First-principles data

1. wurtzite gallium nitride [P6_3mc, no. 186], substitutional In impurity at the Ga site neighboring a vacant Ga site, charge -2, spin 1/2, about Cs symmetry, nucleus: Ga with 4 N at 1.93 to 1.96 Å, 3.02 Å from the atom with the most spin: PBEsol on HSE06 geometries ⁶⁹Ga quadrupole coupling constant -5.11 MHz, Voronoi atomic spin population ρ -0.001 electrons